Simulation summary

Crystal & Space group & Case & Method & Substitution energy [eV] \\
\hline
NbW$_3$S$_5$Te$_3$ & P3m1, trigonal & As on the S site (site 3 of 5), 1 in every 15 substituted & r2SCAN+D3(BJ)-ATM+SOC & 1.56 \\